Calculated properties

We ran PBEsol on TaNbW2 [Imm2, No. 44] and found that its DOS within ~0.2 eV of E_F is 0.634 states/eV per atom, its average band velocity magnitude at E_F is 6.186 10⁵ m/s, its G_VRH is 93.10 GPa, its polycrystalline Young's modulus (Hill) is 248.9 GPa, its Drude plasma energy ħω_p averaged over directions is 7.134 eV and its directionally averaged resistivity–mean free path product is 7.557 10⁻¹⁶ Ω m².
When CrB-type yttrium monosilicide (uniaxial strain ε = -1.6% along [100]) is calculated with r2SCAN, the DOS within ~0.2 eV of E_F is 0.494 states/eV per atom, the average band velocity magnitude at E_F is 4.646 10⁵ m/s, the strain energy E_s is 2.674 meV per atom and the uniaxial normal stress (compression negative) is -2.399 GPa.